r²SCAN+rVV10 predicts that tetragonal Sr2Ag2SeSF2 [P4/nmm] has an E_f of -2.3 eV atom⁻¹. r²SCAN+rVV10 gives triclinic Te24O49 [P1] an E_f of -1.1 eV atom⁻¹. HSE06 gives triclinic Ca7La16BeSn8O48 [P1] an E_f of -2.9 eV atom⁻¹. r2SCAN gives trigonal Ta6Au2C3 [P-3m1] an E_f of -0.5 eV atom⁻¹. r2SCAN predicts that orthorhombic Pd6B [Pmn2_1] has an E_f of -0.2 eV atom⁻¹. HSE06 predicts that orthorhombic TiAs2O5 [Pbcn] has an E_f of -1.9 eV atom⁻¹. r2SCAN predicts that Sc3W2Si4 [P41212] has an E_f of -0.7 eV atom⁻¹. r²SCAN+rVV10 gives YCuTe2 [P-3m1] an E_f of -1.0 eV atom⁻¹. r²SCAN+rVV10 gives trigonal NiTeSe [P3m1] an E_f of -0.3 eV atom⁻¹. r²SCAN+U gives BiFeO2(O2) [P2/c] an E_f of -1.1 eV atom⁻¹. HSE06 predicts that monoclinic LiAgSiS3 [Cc] has an E_f of -0.8 eV atom⁻¹. r²SCAN+U gives tetragonal BaLa2MnO5 [I4/mcm] an E_f of -3.2 eV atom⁻¹.